[LDA + Kubo-Greenwood on PBEsol geometries] dinickel silicide [Pnma], randomly located nickel vacancy defects (V_Ni), 3.1 per 100 lattice sites, or 5% of the Ni sites, atoms at rest, averaged over directions (remark: not checked against measurements; the extrapolation to zero broadening is over 20% unsure; may be somewhat high, as the method gives the perfect crystal a resistivity too): residual electrical resistivity = 28.3 μΩ cm, residual resistivity per unit defect concentration = 9.1 μΩ cm per % of sites
[LDA + Kubo-Greenwood on PBEsol geometries] iridium [Fm-3m], randomly distributed Si_Ir substitutional defects, 5.8 per 100 lattice sites, atoms at rest, averaged over directions (remark: not checked against measurements): residual electrical resistivity = 25.1 μΩ cm, residual resistivity per unit defect concentration = 4.4 μΩ cm per % of sites
[r²SCAN + Kubo-Greenwood on PBEsol geometries] nickel disilicide [Fm-3m], randomly distributed Ge_Si substitutional defects, 2.9 per 100 lattice sites, or 4% of the Si sites, atoms at rest, averaged over directions (remark: not checked against measurements; the extrapolation to zero broadening is over 20% unsure; may be somewhat high, as the method gives the perfect crystal a resistivity too): residual electrical resistivity = 5.7 μΩ cm, residual resistivity per unit defect concentration = 2.0 μΩ cm per % of sites
[r²SCAN + Kubo-Greenwood on PBEsol geometries] Rh [Fm-3m], randomly placed interstitial O atoms, 5.8 per 100 lattice sites, atoms at rest, averaged over directions (remark: not checked against measurements): residual electrical resistivity = 21.9 μΩ cm, residual resistivity per unit defect concentration = 3.8 μΩ cm per % of sites
[r²SCAN + Kubo-Greenwood on PBEsol geometries] rhodium silicide [Pnma], O atoms dispersed at random in the lattice interstices, 3.0 per 100 lattice sites, atoms at rest, averaged over directions (remark: not checked against measurements; may be somewhat high, as the method gives the perfect crystal a resistivity too; the host has few or slow carriers, so it may be off severalfold; many defects may have changed form on relaxing): residual electrical resistivity = 169 μΩ cm, residual resistivity per unit defect concentration = 56 μΩ cm per % of sites
[r²SCAN + Kubo-Greenwood on PBEsol geometries] platinum silicide [Pnma], O atoms dispersed at random in the lattice interstices, 6.0 per 100 lattice sites, atoms at rest, averaged over directions (remark: not checked against measurements; the perfect host distorts too; part may come from the host's own distortion; many defects may have changed form on relaxing): residual electrical resistivity = 178 μΩ cm, residual resistivity per unit defect concentration = 30 μΩ cm per % of sites
[r²SCAN + Kubo-Greenwood on PBEsol geometries] amorphous Ta30Ti45N25, melt-quenched, atoms at rest (remark: this method missed its lab check on glasses; one sample is partly crystalline; a learned potential made the glass): ρ_0 = 201 μΩ cm
[r²SCAN + Kubo-Greenwood on PBEsol geometries] TiC [Fm-3m], randomly placed C vacancies, 12.0 per 100 lattice sites, or 24% of the C sites, atoms at rest, averaged over directions (remark: not checked against measurements): residual electrical resistivity = 210 μΩ cm, residual resistivity per unit defect concentration = 17 μΩ cm per % of sites